ordered Cd0.2Hg0.8Se0.4Te0.6(100) (I-4m2) (4.5 Å thin film) was studied in HSE06, where its IP equals 5.64 eV.